First-principles data

(1 1 0) AgRhMg2Sb2 surface (I-42d) | r²SCAN (remark: on (110), next to Rh) | energy of H2's fragments side by side in r2SCAN -0.52 eV
Cu2PtSiSe4 (I-42m), (001) surface | r²SCAN (remark: on (001), next to Pt) | energy of H2's fragments side by side in r2SCAN -0.77 eV
(1 0 0) Ga8Pd3Tb3 surface (Imm2) | r²SCAN (remark: on (100), nearest to Ga) | energy of H2's fragments side by side in r2SCAN -0.70 eV
Y5Si3 (P63/mcm), (0001) surface | r²SCAN (remark: on (0001), next to Si and Y) | energy of H2's fragments side by side in r2SCAN -1.14 eV
Ag2Te2Se (R-3m), (20-1) surface | r²SCAN (remark: on (20−1), next to Se and Te) | energy of H2's fragments side by side in r2SCAN -0.43 eV
(0 1 0) Sc5Ge2S3 surface (C2/m) | r²SCAN (remark: on (010), next to Ge and Sc) | energy of H2's fragments side by side in r2SCAN 0.67 eV
(1 1 2) ordered Rh2ZnSn0.5Ge0.5 surface (P4/mmm) | r²SCAN (remark: on (112), next to Rh) | energy of H2's fragments side by side in r2SCAN -0.83 eV